SrMgAg2Si2 in P-3m1 by PET-OMAD-S (machine-learned potential) -> modulus of rigidity (Hill average) 32.87 GPa, Hill Young's modulus EH 84.21 GPa, elastic stiffness constant C11 143.7 GPa, elastic stiffness constant C12 55.97 GPa, elastic stiffness constant C13 31.43 GPa, elastic stiffness constant C33 82.35 GPa
RbKCa2As2 in P4mm by PET-OMat-S (machine-learned potential) -> modulus of rigidity (Hill average) 9.89 GPa, Hill Young's modulus EH 25.61 GPa, elastic stiffness constant C11 41.72 GPa, elastic stiffness constant C12 4.48 GPa, elastic stiffness constant C13 14.86 GPa, elastic stiffness constant C33 34.74 GPa
CaLa7Zn2 in Amm2 by SevenNet-0 (machine-learned potential) -> modulus of rigidity (Hill average) 5.39 GPa, Hill Young's modulus EH 15.14 GPa, highest zone-center phonon frequency of the computed cell 101.8 cm^-1, enthalpy of mixing ΔH_mix from the I4/mmm end members Ca4Zn and La4Zn 22.75 meV per atom, Hill-averaged Poisson ratio 0.405, polycrystalline longitudinal sound velocity 2.429 km s⁻¹
ordered CsYS1.5Te0.5 in P3m1 by MACE-MPA-0 (machine-learned potential) -> modulus of rigidity (Hill average) 21.99 GPa, Hill Young's modulus EH 54.73 GPa, elastic stiffness constant C11 65.24 GPa, elastic stiffness constant C12 21.16 GPa, elastic stiffness constant C13 19.96 GPa, elastic stiffness constant C33 68.28 GPa
MgPtPd2 in P4/mmm by PET-OMat-S (machine-learned potential) -> modulus of rigidity (Hill average) 42.24 GPa, Hill Young's modulus EH 115.3 GPa, elastic stiffness constant C11 166.4 GPa, elastic stiffness constant C12 123.3 GPa, elastic stiffness constant C13 133.4 GPa, elastic stiffness constant C33 174.8 GPa
Ti3Mg2 in R-3m by PET-OMat-S (machine-learned potential) -> modulus of rigidity (Hill average) 20.87 GPa, Hill Young's modulus EH 56.10 GPa, elastic stiffness constant C11 103.6 GPa, elastic stiffness constant C12 29.29 GPa, elastic stiffness constant C13 41.00 GPa, elastic stiffness constant C33 110.8 GPa
Zn6SeTe5 in R3 by Stillinger-Weber (force field) -> modulus of rigidity (Hill average) 23.61 GPa, Hill Young's modulus EH 62.65 GPa, elastic stiffness constant C11 94.03 GPa, elastic stiffness constant C12 45.97 GPa, elastic stiffness constant C13 41.52 GPa, elastic stiffness constant C33 96.29 GPa
Sr2CaAl3 in P4/mmm by SevenNet-0 (machine-learned potential) -> modulus of rigidity (Hill average) 8.62 GPa, Hill Young's modulus EH 23.48 GPa, elastic stiffness constant C11 30.06 GPa, elastic stiffness constant C12 28.04 GPa, elastic stiffness constant C13 24.51 GPa, elastic stiffness constant C33 41.73 GPa